## orthorhombic Cu3Li2Ni3 [#69]
PET-OMat-S (machine-learned potential) results
remark: doubtful: the cell and its end members may not have kept one structure
excess enthalpy over a mechanical mixture of Pm-3m LiCu3 and Pm-3m LiNi3: 7.482 meV atom⁻¹